DFT results

When a capacitor at V = 0 (film: wurtzite ZnO (0001), both electrodes: NbN (111) with N termination) (8 cation layers, mismatch taken up by straining the rock-salt NbN, abrupt interfaces, no domain walls) is calculated with r2SCAN+rVV10 (remark: not checked against measurements; an electrode reconstructed; sensitive to the k-mesh; carriers spilled into the film in r2SCAN+rVV10, so barriers and fields reflect a pinned band edge, not the interface), the dielectric displacement at the film centre is 87.7 μC/cm2.

When Fe at the C position (FeC) in 4H-SiC (4H, Fe_C(k), q = 0, relaxed to an off-site Fe_i–V_C-like geometry, n_def = 1×10²⁰ cm⁻³, orientational average) is calculated with PBEsol (partly with r2SCAN force constants) + T-matrix and Boltzmann transport (remark: the same calculation in r2SCAN missed its lab check; from a small supercell, whose images affect the defect strongly), the decrease in the lattice contribution to the thermal conductivity at 300 K is 67 % and the increase in inverse thermal conductivity at 300 K is 4.8 m K/kW.

When the removal of one surface atom as H2O(g) on HF-covered hydroxylated α-Al2O3(0001) (bridging OH 15.3 nm⁻², HF 5.8 nm⁻²) (lateral cell area of 1.37 nm²) is calculated with HSE06//r2SCAN+rVV10 (remark: not checked against measurements; a rebuilt layer, which a real surface needn't reach; an upper bound), the E_removal (easiest site found, any ligands from the surface) is 0.61 eV.

We ran LAK + Landauer transport on S impurity at the bcc Mo Σ9 (114)[1-10] symmetric tilt GB (interstitial solute, 1.19×10¹⁴ atoms/cm²) (remark: the same calculation in r2SCAN missed its lab check on pure metals' clean boundaries; may not be converged) and found that its solute contribution to the specific grain boundary resistance is 0.119 fΩ m², its specific resistance is 1.08 fΩ m², its mean reflection coefficient for electrons is 56.1 % and its specific Landauer conductance (per unit area) is 0.5204 ×10¹⁵ S/m².

We ran LAK on r2SCAN geometries on an O atom (bonded to 4 Zn; to 5 Zn without the defect; 2.49 Å from the defect) at an O vacancy (charge +2; the missing O was bonded to 4 Zn; nearest metals Zn at 2.1 Å, Zn at 2.5 Å, Zn at 2.6 Å, Zn at 2.7 Å and Zn at 3.7 Å) in amorphous In-Zn oxide (In:Zn = 1:5) (remark: such values missed their lab check; a learned potential made the glass; includes a lasting rearrangement of the glass) and found that its ¹⁷O C_Q is 5.46 MHz.

When the hop of a host Pt atom into an adjacent Pt vacancy in Al3Pt2 (space group P-3m1, #164) (4.21 Å hop along (1, 1, 0) in fractional coordinates) is calculated with RPBE + a wind-force scattering model (remark: the same calculation in r2SCAN missed its lab check; its sign is often wrong in transition metals; the jump passes through an intermediate minimum), the wind effective valence times resistivity, K, with the current parallel to the atomic jump (negative sign for a wind force along the electron flow) is -457 uOhm cm.

When aqueous [Cd(C2H3O2)(H2O)5]⁺ (octahedral, singlet, ligand bound by 1 carboxyl O; ligand, in any protonation state: acetate) is calculated with ωB97M-V/SMD//B3LYP-D4 with 12 explicit outer waters, the total IAO charge on the outer water molecules is 0.30 e.

We ran r2SCAN+rVV10 on anatase-type TiO2 with Ti-site co-doping by 1 Sr and 2 Ta per 8 formula units (most stable configuration found, fully relaxed cell, P1 symmetry) (remark: not checked against measurements) and found that its maximum displacement d_max of O from its ideal site is 0.84 angstrom.

When ZrO2:Ge (Pca2₁, Ge on 6.25% of cation sites) (biaxially strained (+1%) (001) film, one Zr30Ge2O64 special quasi-random supercell, monodomain state, direction 1 the long axis and direction 3 the polar axis, with P measured from fluorite) is calculated with r2SCAN+rVV10 (remark: not checked against measurements), the effective piezoelectric coefficient d33,f of a clamped film along the film normal is -5.75 pm/V.

We ran PBE0-D3(BJ) on the gas-phase reaction Al(iPr-amd)(C2H5)2 → Al(iPr-amd) + CH3CH2CH2CH3 (iPr-amd: N,N'-diisopropylacetamidinate) (remark: not checked against measurements) and found that its ΔrH(298 K) is 161.2 kJ/mol and its entropy change of the reaction at 298 K and 1 bar is 169 J/(mol K).

When an O atom (bonded to 2 Ga and 1 Zn; 2.88 Å from the defect) at an O vacancy holding one H (charge +1; as H on metal; the missing O was bonded to 1 Ga and 2 Zn; nearest metals Zn at 2.1 Å, Ga at 2.2 Å, Zn at 2.5 Å, Zn at 3.3 Å and Ga at 3.8 Å) in amorphous InGaZnO4 of low density (5.53 g/cm³) is calculated with HSE06 on r2SCAN geometries (remark: such values missed their lab check; a learned potential made the glass; includes a lasting rearrangement of the glass), the ¹⁷O C_Q is 5.49 MHz.

We ran r2SCAN on r2SCAN+rVV10 geometries on a free film of brookite (Pbca) TiO2 (with water at a chemical potential of -1.0 eV from a free molecule's energy at 0 K, from bulk and surface energies alone) (remark: the same calculation in r2SCAN+rVV10 missed its lab check; probably wrong, as the bulk phases come out in the wrong order) and found that its thickness above which it is more stable than the rutile (P42/mnm) phase (at that phase's density) is 4.1 nm.

When NF3 adsorbed on silicon (100)-(2×1) with one NH2 and one H on every dimer, the NH2 groups lined up on the same side of the row (coverage 0.85 × 10¹⁴ cm⁻², molecular state) is calculated with rev-vdW-DF2//r2SCAN+rVV10 (remark: not checked against measurements; at best metastable, as a reacted form is lower in r2SCAN+rVV10), the adsorption energy, negative when adsorption is favourable is -0.15 eV.

We ran DFT-HSE06 on the As–N complex (AsSi–NO) in low quartz (SiO2) (charge +1, spin 1/2, about C1 symmetry, nucleus: Si with 3 O at 1.59 to 1.60 Å and 1 N at 1.76 Å, 1.76 Å from the atom with the most spin) (remark: the isotropic part lacks core polarization) and found that its smallest-magnitude principal value of the ²⁹Si hyperfine tensor is 30.8 MHz, its middle principal silicon-29 HFC value by magnitude is 31.4 MHz and its largest-magnitude principal value of the ²⁹Si hyperfine tensor is 31.7 MHz.

When an O atom (bonded to 2 Ga at 1.84 to 1.91 Å and 1 In at 2.16 Å; 3.1 Å into the amorphous InGa3Zn2O8 from the interface) in a stack of a-HfO2 on a-InGa3Zn2O8 is calculated with HSE06 ΔSCF (remark: atoms' shifts narrowly missed their lab check; one small model of the interface), the O 1s binding energy shift relative to the average inside the amorphous InGa3Zn2O8 is -0.81 eV.

We ran PBE0-D3(BJ)//ωB97X-D3(BJ) on the gas-phase dissociation ZrCl2(NMe2) → ZrCl(NMe2) + Cl (remark: not checked against measurements; a ground state's spin is unsure) and found that its bond dissociation energy (BDE) at 0 K is 5.37 eV.